Simulation summary

Formula; Space group; Functional; Result
Y4PTe2S; P2/m, monoclinic; r2SCAN+rVV10; "electrons per atom (filled shells, Y 4d) 2.2; electrons per atom (filled shells, P 3p) 3.9; band centre from the Fermi level (filled shells, P 3p) -3.55 eV; electrons per atom (filled shells, Te 5s) 1.6; band centre from the Fermi level (filled shells, Te 5s) -12.43 eV; electrons per atom (filled shells, Te 5p) 4.6"
Pd3CrS4; P-43m, cubic; r2SCAN; "electrons per atom (filled shells, Pd 4d) 9.0; band centre from the Fermi level (filled shells, Pd 4d) -3.26 eV; electrons per atom (filled shells, Cr 3d) 5.2; band centre from the Fermi level (filled shells, Cr 3d) -3.05 eV; electrons per atom (filled shells, S 3p) 4.4; band centre from the Fermi level (filled shells, S 3p) -4.56 eV"
YW2Si2C; P4/mmm, tetragonal; r2SCAN; "electrons per atom (filled shells, Y 4d) 2.1; band centre from the Fermi level (filled shells, Y 4d) -3.41 eV; electrons per atom (filled shells, W 5d) 5.0; band centre from the Fermi level (filled shells, W 5d) -3.53 eV; electrons per atom (filled shells, Si 3p) 2.9; band centre from the Fermi level (filled shells, Si 3p) -4.12 eV"
ZnIn6Sn2; C2/m, monoclinic; r2SCAN; "electrons per atom (filled shells, Sn 5s) 1.6; band centre from the Fermi level (filled shells, Sn 5s) -6.68 eV; electrons per atom (filled shells, Sn 5p) 2.6; band centre from the Fermi level (filled shells, Sn 5p) -3.22 eV"